{"formula": "HfNbTiO6", "sg": "Imm2, no. 44", "xc": "GGA-PBE", "remark": "doubtful", "net magnetic moment [μB per atom]": 0.11}